1. orthorhombic TiSi (titanium monosilicide) (Pnma), Si-rich by 0.2 at.%: r2SCAN + dilute-defect thermodynamics (remark: this method missed its lab check on diffusion in compounds; uses lower magnetic states in which it wasn't relaxed) total effective activation energy Qb for diffusion parallel to the b axis by the Ti antisite/vacancy defect pair at 300 °C, sum of formation and migration terms 11.93 eV